With PBEsol, we obtain for the (100) surface of FeNbO4 (Cmmm) (13.0 Å film) (remark: not the ground state) an electronic density of states near the Fermi level (within about 0.2 eV) of 0.467 states/eV per atom, a spin polarization P close to the Fermi level of -57.87 % and a maximum atom-resolved spin moment of 3.795 μ_B.
With PBEsol, we obtain for a (110) slab of Ti4AgCu (P4/mmm) (slab thickness = 8.2 Å) an electronic density of states near the Fermi level (within about 0.2 eV) of 1.446 states/eV per atom.
Calculations on a (111) film of Mo (about 13 Å thick, with Au for the outermost Mo) with PBE yield an electronic density of states near the Fermi level (within about 0.2 eV) of 0.712 states/eV per atom.
With PBE, we obtain for the (10-10) surface of MgAg (R-3m) (6.0 Å film) (remark: doubtful) an electronic density of states near the Fermi level (within about 0.2 eV) of 0.391 states/eV per atom.
With SCC-DFTB (tight binding), we obtain for the (0001) surface of hcp Ag (P63/mmc) (7.1 Å film) an electronic density of states near the Fermi level (within about 0.2 eV) of 0.376 states/eV per atom.
Calculations on a (001) slab of Ta4N5 (I4/m) (slab thickness = 8.5 Å) with r2SCAN yield an electronic density of states near the Fermi level (within about 0.2 eV) of 0.238 states/eV per atom.
With LDA, we obtain for a film with its surfaces parallel to the (111) planes of Ta (approx. thickness 10 Å, Ti instead of the outermost Ta) an electronic density of states near the Fermi level (within about 0.2 eV) of 1.397 states/eV per atom.
Calculations on a (0001) slab of Cu2Al3 (P-3m1) (slab thickness = 10.1 Å) with PBEsol+D3(BJ) yield an electronic density of states near the Fermi level (within about 0.2 eV) of 0.414 states/eV per atom.
Calculations on a (001) slab of MnP-type MoAs (slab thickness = 9.6 Å) with PBE yield an electronic density of states near the Fermi level (within about 0.2 eV) of 0.845 states/eV per atom.
With r2SCAN, we obtain for the (100) surface of BaSrCuO3 (Pmmn) (7.4 Å film) an electronic density of states near the Fermi level (within about 0.2 eV) of 0.198 states/eV per atom, a spin polarization P close to the Fermi level of 42.23 % and a maximum atom-resolved spin moment of 0.145 μ_B.
Calculations on ordered Sn0.5Ge0.5 (P63mc) with r2SCAN+D3(BJ) yield an electronic density of states near the Fermi level (within about 0.2 eV) of 0.017 states/eV per atom.
Calculations on a film with its surfaces parallel to the (10-10) planes of Nb2C (slab thickness of about 8 Å) with PBE yield an electronic density of states near the Fermi level (within about 0.2 eV) of 0.854 states/eV per atom.
With r2SCAN+rVV10, we obtain for Hf2VCN2 (Imm2) (remark: not the ground state; doubtful) an electronic density of states near the Fermi level (within about 0.2 eV) of 0.472 states/eV per atom.
Calculations on a (100) slab of PdSe2 (Pa-3) (slab thickness = 6.3 Å) with PW91 yield an electronic density of states near the Fermi level (within about 0.2 eV) of 0.253 states/eV per atom.
Calculations on a (10-10) slab of SiC (P63/mmc) (slab thickness = 7.4 Å) with PBEsol yield an electronic density of states near the Fermi level (within about 0.2 eV) of 0.410 states/eV per atom.
Calculations on CuSn3O4 (I4mm) with LDA yield an electronic density of states near the Fermi level (within about 0.2 eV) of 0.323 states/eV per atom and a maximum atom-resolved spin moment of 0.000 μ_B.
Calculations on a (010) slab of CrFeTe2 (Imm2) (slab thickness = 11.4 Å) with LDA yield an electronic density of states near the Fermi level (within about 0.2 eV) of 0.986 states/eV per atom, a spin polarization P close to the Fermi level of -27.97 % and a maximum atom-resolved spin moment of 3.609 μ_B.
With PBE, we obtain for a (101) film of BaMn2P2 (about 11 Å thick, with As for the outermost P) an electronic density of states near the Fermi level (within about 0.2 eV) of 0.689 states/eV per atom, a spin polarization P close to the Fermi level of -33.88 % and a maximum atom-resolved spin moment of 3.090 μ_B.
With PBE, we obtain for a (010) slab of TiVSi4 (Amm2) (slab thickness = 3.5 Å) an electronic density of states near the Fermi level (within about 0.2 eV) of 1.258 states/eV per atom.
Calculations on a (110) slab of L10 MnGa (P4/mmm) (slab thickness = 3.8 Å) with PBE yield an electronic density of states near the Fermi level (within about 0.2 eV) of 1.043 states/eV per atom, a spin polarization P close to the Fermi level of -61.76 % and a maximum atom-resolved spin moment of 3.365 μ_B.
With PBE, we obtain for a (11-20) slab of WCo (P-6m2) (slab thickness = 5.4 Å) an electronic density of states near the Fermi level (within about 0.2 eV) of 1.137 states/eV per atom, a spin polarization P close to the Fermi level of -4.48 % and a maximum atom-resolved spin moment of 0.888 μ_B.
With PBEsol, we obtain for Ni2GaSb (Pmn21) an electronic density of states near the Fermi level (within about 0.2 eV) of 0.318 states/eV per atom.
With LDA, we obtain for a (010) slab of ZrTi2N3 (Immm) (slab thickness = 8.8 Å) an electronic density of states near the Fermi level (within about 0.2 eV) of 0.486 states/eV per atom.
Calculations on a (0001) slab of TiW2 (P-3m1) (slab thickness = 11.0 Å) with PBEsol yield an electronic density of states near the Fermi level (within about 0.2 eV) of 1.141 states/eV per atom.
Calculations on a (110) slab of AgCuAl2 (P4mm) (slab thickness = 4.0 Å) with LDA yield an electronic density of states near the Fermi level (within about 0.2 eV) of 0.386 states/eV per atom.
With PBEsol, we obtain for a (100) slab of CoAuSi2 (Pmn21) (slab thickness = 5.3 Å) an electronic density of states near the Fermi level (within about 0.2 eV) of 0.515 states/eV per atom.
Calculations on a (001) slab of ordered Hf0.2Zr0.8N (I4/m) (slab thickness = 4.5 Å) with vdW-DF-C09 (remark: doubtful) yield an electronic density of states near the Fermi level (within about 0.2 eV) of 0.517 states/eV per atom.
With PBE, we obtain for the (001) surface of lautite (CuAsS) (Pnma) (8.1 Å film) an electronic density of states near the Fermi level (within about 0.2 eV) of 0.529 states/eV per atom.
With LDA, we obtain for TlGaPAs (P3m1) (remark: doubtful) an electronic density of states near the Fermi level (within about 0.2 eV) of 0.047 states/eV per atom.
With PBEsol, we obtain for the (010) surface of Hf2TiC3 (Cmmm) (20.3 Å film) an electronic density of states near the Fermi level (within about 0.2 eV) of 0.135 states/eV per atom.
Calculations on HfZrN2 (P4/mmm) with AM05 yield an electronic density of states near the Fermi level (within about 0.2 eV) of 0.310 states/eV per atom and an average Fermi velocity of 10.21 10⁵ m/s.
Calculations on the (10-10) surface of AuCuSb2 (P-3m1) (14.8 Å film) with LDA (remark: doubtful) yield an electronic density of states near the Fermi level (within about 0.2 eV) of 0.335 states/eV per atom.